[DFT (r2SCAN)] MnFe14Rh in Cmmm: volumetric mass density = 8.01 g/cm³, energy above the convex hull of competing phases = 45 meV atom⁻¹, E_coh per atom = 4.64 eV atom⁻¹, electronic DOS g(E_F) = 0.57 per eV per atom
[DFT (r2SCAN)] Th2Se5 in Pbcn: net magnetization = 0.0 μ_B/atom